| compound | space group | system | method | result |
|---|---|---|---|---|
| Sr2GaSbO6 | P4/mbm | neutral O vacancy (next to 1 Ga and 1 Sb), 40-atom cell | HSE06@PBE | theoretical energy of the lowest unoccupied state relative to the highest occupied state 2.661 eV |
| Rb3Cs3Cl3IBr2 | Cmm2, No. 35 | (010) surface, d_slab = 8.7 Å | DFT (PBEsol) | average nearest-neighbour interatomic distance 3.464 Å; film thickness t from the outermost nuclear positions 5.999 Å; shortest interatomic contact 3.349 Å |